{"compound": "CuAl3P2Se2", "space_group": "P-4m2", "method": "PBEsol, with HSE06's band energies", "hole mobility weighted by the density-of-states effective mass to the power 3/2 [cm² V⁻¹ s⁻¹]": 87, "in-plane hole mobility (ab plane of a tetragonal, trigonal or hexagonal crystal) [cm² V⁻¹ s⁻¹]": 61}
{"compound": "defect chalcopyrite CdAl2Te4", "method": "PBEsol, with HSE06's band energies", "hole mobility weighted by the density-of-states effective mass to the power 3/2 [cm² V⁻¹ s⁻¹]": 36, "in-plane hole mobility (ab plane of a tetragonal, trigonal or hexagonal crystal) [cm² V⁻¹ s⁻¹]": 94}